Calculations on a (01-12)-oriented surface of Ta3Lu2Ba6TlO18 (#147) with r2SCAN meta-GGA yield an E_surf of 1.12 J/m2.

With r²SCAN+rVV10, we obtain for the (001) surface of Ge34Sb5 (P-1) an E_surf of 0.53 J/m2.

With r2SCAN meta-GGA, we obtain for the (110) surface of Sc2WAl3 (P4/mmm) an E_surf of 1.40 J/m2.

Calculations on a (001)-oriented surface of BiTa2Ti (#129) with r2SCAN meta-GGA yield an E_surf of 0.10 J/m2.

With r2SCAN meta-GGA, we obtain for a (010)-oriented surface of NiSc2Ge6 (#65) (non-spin-polarized) an E_surf of 1.17 J/m2.

With r²SCAN+rVV10, we obtain for a (001)-oriented surface of WCu2Te4 (#114) an E_surf of 0.13 J/m2.

With r2SCAN meta-GGA, we obtain for a (01-12)-oriented surface of Zr3N (#167) an E_surf of 1.95 J/m2.

With r2SCAN meta-GGA, we obtain for a (111)-oriented surface of Ga2Ni (#225) (non-spin-polarized) an E_surf of 1.24 J/m2.